First-principles data

formula, symmetry, theory, energy relative to the C2/m order with 44% unlike pairs [meV/atom]
InSc₂N₃, P3̄m1, DFT (PBE), -5.281